Calculated properties

When gaseous Ru(OMe) (name: methoxoruthenium) is calculated with CCSD(T)//ωB97X-D3(BJ) (remark: not checked against measurements), the vertical ionization energy is 7.39 eV and the adiabatic ionization energy is 7.26 eV.